{"compound": "YInGaAlP4", "space_group": "Pm", "method": "optPBE-vdW", "electron effective mass [m0]": 0.16}
{"compound": "AcZn2PN4", "space_group": "I-42m", "method": "TASK", "electron effective mass [m0]": 0.29}